Calculated properties

Task: estimate the DFT-PBE result for In substituting for Sn (site 2 of 3) in SnSiC2 (P3m1) (1 in 9).
Answer: energy of substitution 1.06 eV

Q: What does MACE-MPA-0 (machine-learned potential) give for Se substituting for As in K2Mg2SbAs (C2/c) (1 in 4)?
A: The energy of substitution is -0.95 eV.

Task: estimate the DFT-PBEsol result for P substituting for S in CdHgSTe (R3m) (1 in 7) (remark: doubtful).
Answer: energy of substitution 1.22 eV

Q: What does DFT-r2SCAN give for a Sb_Cd center (site 4 of 4) in MgCd4ZnTe6 (Cm, No. 8) (1 of 12 replaced) (remark: doubtful: it includes the strain energy of another functional's geometry)?
A: The energy of substitution is 2.47 eV.